Ga,Sc-codoped t-ZrO2 (P42/nmc) with 6.25% Ga and 6.25% Sc on the cation sublattice and 3.12% of O sites vacant for charge compensation, 0 GPa, Zr28Ga2Sc2O62 quasirandom supercell, single configuration
functional: r2SCAN meta-GGA
remark: not checked against measurements
mean optical dielectric constant: 4.98

P21/c-phase ZrO2 with 3.12% of the cation sites taken by La and 1.56% of the anion sites taken by Cl, 0 GPa, Zr31LaO63Cl quasirandom supercell, single configuration
functional: DFT (PBEsol)
remark: not checked against measurements
mean optical dielectric constant: 5.35

t-phase ZrO2 (space group P42/nmc) with 37.5 cation% Ti, 0 GPa, Zr20Ti12O64 quasirandom supercell, single configuration
functional: DFT-LDA
remark: not checked against measurements; the tetragonal cell is distorted, and is tetragonal only on average
mean optical dielectric constant: 6.15

monoclinic (P21/c) ZrO2 with Te on 3.12% of the cation sites, stress-free, one quasi-random Zr31TeO64 cell
functional: r2SCAN meta-GGA
remark: not checked against measurements
mean optical dielectric constant: 4.91

P42/nmc ZrO2 containing 3.12% uncompensated V_O per O site, sharing the in-plane lattice of the polar phase's (111) film at -2% biaxial strain, in the orientation where its own energy is lowest, Zr32O62 computational cell
functional: DFT (PBEsol)
remark: not checked against measurements
mean optical dielectric constant: 6.13

tetragonal (P42/nmc) Hf0.5Zr0.5O2 with Ta on 3.12% of the cation sites and N on 1.56% of the anion sites, stress-free, one quasi-random Zr16Hf15TaO63N cell
functional: HSE06 hybrid DFT
remark: not checked against measurements
mean optical dielectric constant: 4.66

V:Hf0.5Zr0.5O2, monoclinic P21/c, with V on 12.5% and compensating vacancies on 3.12% of the cation sites, 0 GPa, Zr14Hf13V4O64 quasirandom supercell, single configuration
functional: HSE06 hybrid DFT
remark: not checked against measurements
mean optical dielectric constant: 4.53

Sr/Ta co-doped tetragonal ZrO2 (P42/nmc) with 3.12% Sr and 6.25% Ta on the cation sites, 0 GPa, Zr29Ta2SrO64 quasirandom supercell, single configuration
functional: HSE06 hybrid DFT
remark: not checked against measurements; the tetragonal cell is distorted, and is tetragonal only on average
mean optical dielectric constant: 4.71

charge-compensated In-doped tetragonal HfO2 (P42/nmc) with In on 6.25% of cation sites and vacancies on 1.56% of O sites, epitaxially strained to the (001) plane of the polar phase at -2% biaxial strain, in its own lowest-energy orientation, single Hf30In2O63 SQS
functional: DFT-LDA
remark: not checked against measurements; the tetragonal cell is distorted, and is tetragonal only on average
mean optical dielectric constant: 5.16

tetragonal (P42/nmc) HfO2 with Ca on 9.38% of the cation sites and compensating vacancies on 4.69% of the O sites, stress-free, one quasi-random Hf29Ca3O61 cell
functional: DFT-LDA
remark: not checked against measurements; the tetragonal cell is distorted, and is tetragonal only on average; the cell is held, and may deform if free; nearer to cubic than to tetragonal
mean optical dielectric constant: 4.99

monoclinic P21/c Hf0.5Zr0.5O2 with 6.25% cation-site Sr doping and 3.12% of O sites vacant for charge compensation, 0 GPa, Hf15Zr15Sr2O62 quasirandom supercell, single configuration
functional: DFT-LDA
remark: not checked against measurements
mean optical dielectric constant: 5.02

charge-compensated Y-doped tetragonal HfO2 (P42/nmc) with Y on 18.8% of cation sites and vacancies on 4.69% of O sites, 0 GPa, Hf26Y6O61 quasirandom supercell, single configuration
functional: DFT (PBEsol)
remark: not checked against measurements; the tetragonal cell is distorted, and is tetragonal only on average; nearer to cubic than to tetragonal
mean optical dielectric constant: 4.97

yttrium- and scandium-doped Pca2_1 Hf0.5Zr0.5O2 with the two dopants on 6.25% and 6.25% of the cation sites respectively and 3.12% of the O sites vacant for charge compensation, 0 GPa, Hf14Zr14Y2Sc2O62 quasirandom supercell, single configuration
functional: DFT (PBEsol)
remark: not checked against measurements; the polar phase is strongly distorted
mean optical dielectric constant: 5.20

monoclinic P21/c Hf0.5Zr0.5O2 with 18.8% cation-site Yb doping and 4.69% of O sites vacant for charge compensation, 0 GPa, Hf13Zr13Yb6O61 quasirandom supercell, single configuration
functional: DFT (PBEsol)
remark: not checked against measurements
mean optical dielectric constant: 4.87

Gd,Ce-codoped t-HfO2 (P42/nmc) with 12.5% Gd and 6.25% Ce on the cation sublattice and 3.12% of O sites vacant for charge compensation, 0 GPa, Hf26Gd4Ce2O62 quasirandom supercell, single configuration
functional: HSE06 hybrid DFT
remark: not checked against measurements; the tetragonal cell is distorted, and is tetragonal only on average
mean optical dielectric constant: 4.43

Zr-doped t-HfO2 (P42/nmc) at 75% of cation sites, with dopants filling successive neighbouring cation planes perpendicular to the polar-phase c axis, fully relaxed Zr24Hf8O64 supercell
functional: r2SCAN meta-GGA
remark: not checked against measurements
mean optical dielectric constant: 4.99

La,F-codoped t-ZrO2 (P42/nmc) with 3.12% La on the cation sublattice and 1.56% F on the anion sublattice, 0 GPa, Zr31LaO63F quasirandom supercell, single configuration
functional: r2SCAN meta-GGA
remark: not checked against measurements
mean optical dielectric constant: 5.02

Al-doped ferroelectric HfO2 (Pca21, 6.25% cation substitution, 1.56% of O sites vacant for charge compensation) with dopants filling adjacent (001) cation planes one after another, fully relaxed Hf30Al2O63 supercell
functional: DFT (PBEsol)
remark: not checked against measurements
mean optical dielectric constant: 5.01

tetragonal (P42/nmc) ZrO2 doped with Ca on 3.12% of the cation sites, with compensating vacancies on 1.56% and uncompensated vacancies on 3.12% of the O sites, 0 GPa, Zr31CaO61 quasirandom supercell, single configuration
functional: HSE06 hybrid DFT
remark: not checked against measurements
mean optical dielectric constant: 5.05

P42/nmc ZrO2 in which cerium atoms grouped on neighbouring sites replace 12.5% of the host cations, fully relaxed Zr28Ce4O64 supercell
functional: r2SCAN+rVV10
remark: not checked against measurements
mean optical dielectric constant: 5.35

charge-compensated Mg-doped tetragonal Hf0.5Zr0.5O2 (P42/nmc) with Mg on 6.25% of cation sites and vacancies on 3.12% of O sites, epitaxially strained to the (001) plane of the polar phase at 0% biaxial strain, in its own lowest-energy orientation, single Hf15Zr15Mg2O62 SQS
functional: DFT-LDA
remark: not checked against measurements; the tetragonal cell is distorted, and is tetragonal only on average
mean optical dielectric constant: 5.19

monoclinic P21/c Hf0.5Zr0.5O2 with 3.12% cation-site Be doping and 1.56% of O sites vacant for charge compensation, 0 GPa, Zr16Hf15BeO63 quasirandom supercell, single configuration
functional: HSE06 hybrid DFT
remark: not checked against measurements
mean optical dielectric constant: 4.33

charge-compensated Li-doped tetragonal ZrO2 (P42/nmc) with Li on 6.25% of cation sites and vacancies on 4.69% of O sites, 0 GPa, Zr30Li2O61 quasirandom supercell, single configuration
functional: DFT (PBEsol)
remark: not checked against measurements; the tetragonal cell is distorted, and is tetragonal only on average
mean optical dielectric constant: 5.31

Ge/Ti co-doped tetragonal Hf0.5Zr0.5O2 (P42/nmc) with 3.12% Ge and 3.12% Ti on the cation sites, 0 GPa, Hf15Zr15GeTiO64 quasirandom supercell, single configuration
functional: HSE06 hybrid DFT
remark: not checked against measurements; the tetragonal cell is distorted, and is tetragonal only on average; the cell is held, and may deform if free
mean optical dielectric constant: 4.58

t-phase HfO2 (space group P42/nmc) with 6.25 cation% Si, epitaxially strained to the (001) plane of the polar phase at +1% biaxial strain, in its own lowest-energy orientation, single Hf30Si2O64 SQS
functional: DFT (PBEsol)
remark: not checked against measurements; the tetragonal cell is distorted, and is tetragonal only on average
mean optical dielectric constant: 4.95

charge-compensated Ca-doped tetragonal HfO2 (P42/nmc) with Ca on 6.25% of cation sites and vacancies on 3.12% of O sites, epitaxially strained to the (111) plane of the polar phase at +2% biaxial strain, in its own lowest-energy orientation, single Hf30Ca2O62 SQS
functional: DFT (PBEsol)
remark: not checked against measurements; the tetragonal cell is distorted, and is tetragonal only on average
mean optical dielectric constant: 5.01

polar o-ZrO2 co-doped on the cation sublattice with Gd (3.12%) and Nb (3.12%), 0 GPa, Zr30GdNbO64 quasirandom supercell, single configuration
functional: DFT (PBEsol)
remark: not checked against measurements
mean optical dielectric constant: 5.55

charge-compensated Ca-doped tetragonal Hf0.5Zr0.5O2 (P42/nmc) with Ca on 6.25% of cation sites and vacancies on 3.12% of O sites, epitaxially strained to the (111) plane of the polar phase at -2% biaxial strain, in its own lowest-energy orientation, single Hf15Zr15Ca2O62 SQS
functional: r2SCAN meta-GGA
remark: not checked against measurements; the tetragonal cell is distorted, and is tetragonal only on average
mean optical dielectric constant: 4.75

P21/c-phase ZrO2 with 12.5% of the cation sites taken by V and 6.25% of the anion sites taken by N, 0 GPa, Zr28V4O60N4 quasirandom supercell, single configuration
functional: r2SCAN+rVV10
remark: not checked against measurements
mean optical dielectric constant: 5.22

gadolinium- and titanium-doped Pca2_1 ZrO2 with the two dopants on 12.5% and 6.25% of the cation sites respectively and 3.12% of the O sites vacant for charge compensation, 0 GPa, Zr26Gd4Ti2O62 quasirandom supercell, single configuration
functional: r2SCAN meta-GGA
remark: not checked against measurements; the polar phase is strongly distorted
mean optical dielectric constant: 4.97

Sc/V co-doped tetragonal ZrO2 (P42/nmc) with 9.38% Sc and 9.38% V on the cation sites, 0 GPa, Zr26Sc3V3O64 quasirandom supercell, single configuration
functional: HSE06 hybrid DFT
remark: not checked against measurements; the tetragonal cell is distorted, and is tetragonal only on average; the cell is held, and may deform if free
mean optical dielectric constant: 4.77

gadolinium- and germanium-doped Pca2_1 Hf0.5Zr0.5O2 with the two dopants on 12.5% and 6.25% of the cation sites respectively and 3.12% of the O sites vacant for charge compensation, 0 GPa, Hf13Zr13Gd4Ge2O62 quasirandom supercell, single configuration
functional: r2SCAN+rVV10
remark: not checked against measurements
mean optical dielectric constant: 4.71